First-principles data

crystal	symmetry	functional	result	experimental value
WZ InP	-	PBE	VRH shear modulus G 31.03 GPa; Young's modulus E in the Hill approximation 79.29 GPa; elastic stiffness coefficient c11 104.4 GPa; elastic stiffness coefficient c12 42.32 GPa; elastic stiffness coefficient c13 30.44 GPa	InP (F-43m): shear modulus 34 GPa, Young's modulus 89 GPa
Ba2CoGaO5	Ima2	PBE+U	heat of formation -2.35 eV per atom	-